Simulation summary

CeRuC2 in Cmcm, no. 63 by PBEsol, quasi-harmonic to first order => average α_L (PBEsol, 300–1000 K) 7.5 ppm/°C, direction-averaged linear CTE at 300 K from PBEsol 6.3 ppm/°C, mode-averaged Grüneisen parameter at 300 K calculated with the PBEsol functional 1.34